With r2SCAN+D4, we obtain for Bi₂Sb₂SeTe₅ (P2/m) a hole mass (harmonic mean over directions) of 0.144 m_e, a median energy of the optical transitions of 2.110 eV and an energy of mixing from Sb4SeTe5 and Bi4SeTe5 in the P2/m structure of 4.921 meV/atom.

Calculations on CrBO₄ (I4̄) with PBEsol+U yield a hole mass (harmonic mean over directions) of 2.403 m_e and a largest spin moment on one atom of 1.198 μB.